Simulation summary

gaseous Ti(NMe2)⁺, triplet, cation of: (dimethylamido)titanium / ωB97X-D3(BJ) / zero-point energy 2.222 eV
a-InGaZnO4 (low density, 5.24 g/cc), Ga atom (bonded to 4 O; 3.26 Å from the defect) at an O vacancy holding one H (charge +1; as H on metal; the missing O was bonded to 2 In and 1 Ga; nearest metals Ga at 1.8 Å, In at 2.3 Å, In at 2.4 Å, Ga at 3.3 Å and In at 3.4 Å) / r2SCAN meta-GGA (remark: such values missed their lab check; a learned potential made the glass) / quadrupole coupling C_Q of ⁷¹Ga -20.4 MHz / field-gradient asymmetry η 0.72
dried amorphous SiO2, with strained, exposed Si and 1.4 free OH per nm², C atom (in CHO2; bonded to H and 2 O) of reacted HCOOH (split into CHO2 (on Si) and H (on O)), coverage 0.69 per nm² / r2SCAN ΔSCF on r2SCAN+rVV10 geometries (remark: its lab check passed, but had no case like this; one small patch, and a learned potential made the glass; the surface is metastable, as it has a lower form; other products may be lower; less sure, as electrons probably drifted into a level that the hole pulls down) / core-level C 1s binding energy (from the vacuum level of the adsorbate-free surface, calibrated to one measured line) 295.53 eV
titanium-doped zinc blende Al0.75Sc0.25N, 18.8% of cation sites, with vacancy compensation on 6.25% of cation sites, unstressed, disorder represented by a single Al24Sc12Ti9N48 quasirandom cell / HSE06 on r2SCAN+rVV10 geometries (remark: this method missed its lab check) / calculated band gap (counting any defect levels) 2.46 eV
gaseous PCl2(NHMe), name: dichloro(methylamino)phosphine / ωB97M-V//ωB97X-D3(BJ) (remark: not checked against measurements) / vertical ionization energy 9.88 eV / adiabatic ionization energy 8.86 eV / adiabatic electron affinity (the anion is in loosely held pieces) 0.97 eV / anion vertical detachment energy (the anion is in loosely held pieces) 3.62 eV
amorphous In-Ga-Zn oxide (In:Ga:Zn = 1:3:2), Ga atom (bonded to 4 O at 1.81 to 1.94 Å), defect-free, quenched sample 4 / r2SCAN meta-GGA (remark: such values missed their lab check; a learned potential made the glass) / quadrupole coupling C_Q of ⁷¹Ga 26.8 MHz / field-gradient asymmetry η 0.45
(Al, V) co-doped rutile TiO2 with 1 Al and 1 V on Ti sites in 16 formula units, most stable configuration found, fully relaxed cell, monoclinic Cm, parent rutile axes with a ≤ b, monodomain, constant strain, T = 0 K / DFT-LDA (remark: the same calculation in r2SCAN+rVV10 missed its lab check; the cell is polar, so this may be a frozen ferroelectric's response; undoped rutile TiO2 comes out much too soft) / mean static permittivity 151 / static permittivity along a 138 / static permittivity along b 138 / static permittivity along c 178
AlCu (C2/m, no. 12), V_Cu, Cu(4i) site with d_NN = 2.49 Å (to Al), cell angle β = 125° / PBEsol + defect scattering theory (remark: not checked against measurements) / residual resistivity in the dilute limit (averaged over directions) 2.66 μΩ cm per at.%
F atom elimination from ZrHF2 upon gas-phase electron capture to leave the ZrHF⁻ anion / B2GP-PLYP-D3(BJ)//ωB97X-D3(BJ) (remark: not checked against measurements; spin-contaminated) / thermochemical threshold energy at 0 K 6.23 eV
gaseous GeMe(OH)3, name: trihydroxy(methyl)germane / ωB97M-V//ωB97X-D3(BJ) (remark: not checked against measurements) / vertical ionization energy 11.00 eV / adiabatic ionization energy 10.18 eV
gaseous Se(vinyl)⁺, singlet, rearranged, cation of: vinylselenium / r2SCAN-D4//ωB97X-D3(BJ) (remark: a ground state's spin is unsure) / electronic energy of the triplet relative to the singlet 0.10 eV
clean TiO2-terminated (001) surface of tetragonal SrTiO3, etch step Cl2(g) → Cl (on 1 O and 1 Ti) + Cl (on 1 Ti) (Cl2 breaking its Cl-Cl bond), 1.21 nm² surface cell / transition-state theory on ωB97M-V//r2SCAN+rVV10 (remark: not checked against measurements; a lower path may exist) / log10 of the rate of crossing the barrier in s⁻¹ (from the gas at 1 Torr, per free site, 25 °C) -0.9 / log10 of the rate of crossing the barrier in s⁻¹ (from the gas at 1 Torr, per free site, 250 °C) 0.2 / log10 of the rate of crossing the barrier in s⁻¹ (from the gas at 1 Torr, per free site, 600 °C) 1.0 / log10 of the rate constant of crossing the barrier in s⁻¹ (from the adsorbed state, 25 °C) 5.0 / log10 of the rate constant of crossing the barrier in s⁻¹ (from the adsorbed state, 250 °C) 8.0 / log10 of the rate constant of crossing the barrier in s⁻¹ (from the adsorbed state, 600 °C) 9.6
h-boron nitride (P6_3/mmc, no. 194), Br_N / DD-RSH-CAM / zero phonon line (electron capture at charge +1) 3.50 eV / relaxation energy (electron capture at charge +1) 1.36 eV / mean phonon energy (electron capture at charge +1) 65 meV / lower bound on the Huang Rhys factor (electron capture at charge +1) 20.9 / classical barrier to nonradiative capture (electron capture at charge +1) 0.84 eV / emission peak if radiative (electron capture at charge +1) 2.14 eV
the aqueous equilibrium [Cu(C6H5O2)(H2O)3]⁺ ⇌ [Cu(C6H4O2)(H2O)2] + H2O + H⁺, ligand, in any protonation state: catecholate / ωB97M-V/C-PCM//B3LYP-D4 with no outer waters and a literature proton hydration energy (remark: the same calculation in ωB97M-V/SMD missed its lab check; a ligand is largely a radical, so the oxidation state is only formal) / pKa at 25 °C 1.7
H2O2 + GeF2(GeH3)2 reaction yielding H2O + GeF2(GeH3)(OGeH3) in water, in pure water, 1 M undissociated molecules, continuum solvation only / LC-ωPBE-D3(BJ)/SMD//B3LYP-D4 (remark: checked against only a few measurements) / Gibbs energy of reaction at 25 °C -375.0 kJ/mol
wurtzite AlN with Mg on 12.5% of the cation sites and Zr on 12.5% of the cation sites, with the dopants confined to every second basal plane, stress-free, Al36Mg6Zr6N48 cell, single domain / r2SCAN meta-GGA (remark: the same calculation in r2SCAN+rVV10 missed its lab check) / piezoelectric constant d33 8.7 pm/V / piezoelectric constant d31 -3.5 pm/V / piezoelectric constant d15 -3.8 pm/V / piezoelectric constant d33,f of a clamped film (along c) 5.98 pm/V
a vacancy of O at the 180° domain wall on (010) in polar orthorhombic (Pca21) HfO2, with the tetragonal pattern reversed and the polar layers in register, which is locally Pbca, charge 0, defect at (0.25, 0.25, 0.25) of the non-polar parent's cell, 4-fold O site, one defect per 53 Å² of wall / r2SCAN on r2SCAN+rVV10 geometries (remark: not checked against measurements) / binding energy to the wall (positive if they attract) 0.006 eV / size of its energy difference between the two domains 0.000 eV
isolated neutral V–Re atom pair, lowest-energy state found, with respect to the isolated atoms / scalar-relativistic Hartree-Fock (remark: not checked against measurements) / interaction energy (0.7 Å apart) 670.9 eV / interaction energy (0.8 Å apart) 379.3 eV / interaction energy (0.9 Å apart) 219.8 eV
the gas-phase dissociative electron attachment e⁻ + GaH2(SMe) → GaH2⁻ + SMe / PBE0-D3(BJ)//ωB97X-D3(BJ) (remark: not checked against measurements) / thermochemical threshold energy at 0 K 2.37 eV
a free-standing (001) film of 3 cation layers cut from polar orthorhombic (Pca21) Hf0.5Zr0.5O2, polar axis c, Hf and Zr in alternate planes, bare / r2SCAN+rVV10 (remark: not checked against measurements; it may have no barrier to the lower form; only metastable) / mean bond length in cation layer 1 (counted from the polarization's positive face) 2.027 Å / mean bond length in cation layer 2 (counted from the polarization's positive face) 2.106 Å / mean bond length in cation layer 3 (counted from the polarization's positive face) 2.072 Å
beta-silicon nitride, Tc_Si, minimum-energy configuration at every charge state / HSE06 hybrid DFT (remark: not checked against measurements) / relaxation volume (charge +1, Fermi level at the valence band top) 6.6 Å³ / relaxation volume (charge +1, Fermi level at the conduction band bottom) 8.8 Å³
bare Ru(0001), band of the symmetric N-C stretch of CH3 bonded to N (mixed with the rock of CH3 bonded to N; one mode per cell) at the reacting site before the step NMe2* + H* → HNMe2 (earlier: HNMe2 dissociates at a bond to H), 1.0 nm² cell / r2SCAN+rVV10 (remark: such values missed their lab check in r2SCAN+rVV10) / harmonic wavenumber 926 cm-1 / harmonic wavenumber with D in place of H 806 cm-1
cleavage of oxygen from surface-bound CH3CCHC(CH2)O, with CH3CCHCCH2 and O both staying adsorbed, on NiSi2(111) terminated by silicon / r2SCAN+rVV10//rev-vdW-DF2 (remark: not checked against measurements) / reaction energy (each species adsorbed separately) 0.24 eV
V_Se+V_Se pair on neighbouring sites spanning the layer of free-standing 1T-HfSe2 monolayer / HSE06 hybrid DFT (remark: a further charge may be stable) / most stable charge with Fermi level in mid gap 2 e / highest stable charge 2 e / lowest stable charge 0.00 e